At the HSE06 on r²SCAN geometries level, an O atom (bonded to 2 Ga and 1 Zn; 3.35 Å from the defect) at interstitial H (charge -1; as a hydroxyl; nearest metals Zn at 2.4 Å, Zn at 2.4 Å, In at 2.5 Å, Ga at 2.6 Å and In at 2.6 Å) in a-InGaZnO4 (cooling rate 270 K/ps) (remark: such values missed their lab check; a learned potential made the glass; metals trap two of the electrons, and in HSE06 such forms are almost never as stable as charge +1) shows a ¹⁷O C_Q of 6.07 MHz.